TlPbSbCl6 in P-31c | HSE06 | theoretical VBM–CBM gap: 3.25 eV
FrLiWO4 in I-4 | r²SCAN+U | theoretical VBM–CBM gap: 4.96 eV
LaDy3S6 in P21/m | HSE06 (remark: 4f levels left out) | theoretical VBM–CBM gap: 1.83 eV
Ba5AsI5 in C2/m | HSE06 | theoretical VBM–CBM gap: 0.00 eV
Sr2ZrGeO6 in Fm-3m | HSE06 | theoretical VBM–CBM gap: 5.93 eV
NaBiIn4S8 in R3m | HSE06 | theoretical VBM–CBM gap: 0.67 eV
Rb2KGaBi2 in Ibam | HSE06 | theoretical VBM–CBM gap: 0.60 eV
KCu2F8 in I422 | r2SCAN | theoretical VBM–CBM gap: 0.00 eV
Ta4Nb5In in P4/mmm | r2SCAN | theoretical VBM–CBM gap: 0.00 eV
Rb2CePaS4 in P2/m | HSE06 | theoretical VBM–CBM gap: 0.00 eV
SrCaSn2Br8 in P2/m | HSE06 | theoretical VBM–CBM gap: 3.25 eV
W2Mn3Si in R-3m | r2SCAN | theoretical VBM–CBM gap: 0.00 eV
MnBrF in P21/m | r²SCAN+U+rVV10 | theoretical VBM–CBM gap: 3.73 eV
PbGe2O6 in P-31m | HSE06 | theoretical VBM–CBM gap: 1.65 eV
BaRu(BO3)2 in R-3c | r2SCAN | theoretical VBM–CBM gap: 0.33 eV
Cs2PbYbCl6 in Fm-3m | HSE06 | theoretical VBM–CBM gap: 2.51 eV